Simulation summary

With r2SCAN+rVV10, we obtain for the reaction Ru(tmm)(CO)3 → RuC7H6O3* (in which the surface's O-H bond parts; Ru(tmm)(CO)3 = tricarbonyl(trimethylenemethane)ruthenium) on hydroxylated (0001) face of hexagonal La2O3 at an areal OH density of 10.0 nm⁻² (cell footprint 1.20 nm²) (remark: the slab has a lower form; the surface has many forms, and lower ones may exist) a C–O separation at the saddle point for the bond that forms of 1.95 Å, an O–H separation at the saddle point for the bond that breaks of 1.00 Å, a TS imaginary frequency (lower bound) of 212 cm^-1 and a zero-point vibrational energy (ZPVE) correction to the transition-state energy vs separated reactants of 0.00 eV.